Cu$_3$ZnO$_4$ [P$\bar{1}$] was studied in r2SCAN meta-GGA, where its atomic volume equals 11.1 Å3/atom.
Within r2SCAN meta-GGA, InTiO [P321] is found to have a magnetic moment per atom of 0.00 μB/atom.
Within r2SCAN+DMFT at 600 K with J = 0 eV and a fixed double counting, paramagnetic, NbMn$_2$GaC$_2$ [P6$_3$/mmc] (j: 0.0, double counting: fixed, bands: r2scan, kelvin: 600) is found to have an energy gap from paramagnetic DMFT of 0.0 eV, a DMFT mass enhancement of 1.34, a DMFT Sommerfeld coefficient C$_{el}$/T per formula unit of 20.4 mJ/(mol K²), a maximum persistent local magnetic moment along one axis in the paramagnetic state (DMFT) of 0.24 μ_B and a largest instantaneous local magnetic moment along one axis from DMFT of 1.61 μ_B.
Within r2SCAN+rVV10, Ga$_2$Te [P$\bar{3}$m1] (no spin) is found to have an atomic volume of 27.1 Å3/atom.
AlTiTaO$_6$ [P4$_2$nm] was studied in r2SCAN meta-GGA, where its computed E$_{gap}$ equals 2.46 eV.
ThFe$_2$Al$_3$ [Cmmm] was studied in r2SCAN with spin-orbit coupling, self-consistent, where its K (self-consistent r2SCAN+SOC) equals 1.11 MJ/m³ and its MCA energy per magnetic atom calculated self-consistently with r²SCAN equals 0.354 meV.
HfSb [P2$_1$3] was studied in the RPA on the bulk modulus (on r2SCAN's orbitals), where its bulk modulus in the random-phase approximation equals 120 GPa.
BaTeO$_2$(SO$_4$) [P2$_1$] was studied in r2SCAN meta-GGA, where its computed direct band gap equals 3.95 eV.
Within r2SCAN meta-GGA, BaHfWO$_6$ [P$\bar{1}$] is found to have an E$_{form}$ of -3.01 eV per atom.
LiMn$_4$FeW$_2$O$_{12}$ [P1] was studied in r2SCAN+U, where its bulk modulus B equals 142 GPa.
Within r2SCAN+U+rVV10, Bi$_3$Fe$_2$SbO$_{10}$ [Pnnm] is found to have an atomic volume of 13.2 Å3/atom.
Within r2SCAN meta-GGA, Al$_3$C$_2$ [P$\bar{3}$m1] is found to have a density ρ of 2.92 g/cm^3, an energy relative to competing phases of 36 meV/atom, an E$_{coh}$ of 5.37 eV per atom and a density of states at the Fermi level of 0.04 per eV per atom.
La$_4$SbO$_4$I [P$\bar{1}$] was studied in DD-r2SCANH with spin-orbit coupling, where its computed E$_{gap}$ equals 2.36 eV.
Within r2SCAN meta-GGA, Na$_7$VO$_6$ [P2$_1$3] is found to have an atomic volume of 13.9 Å3/atom.
NiAl3SiN5 [Pmna] was studied in r2SCAN meta-GGA, where its E$_{form}$ equals -1.22 eV per atom.
BaNb$_2$Co$_2$As$_4$ [Imma] was studied in r2SCAN meta-GGA (remark: the magnetic order is undecided), where its magnetic moment per atom equals 0.26 μB/atom.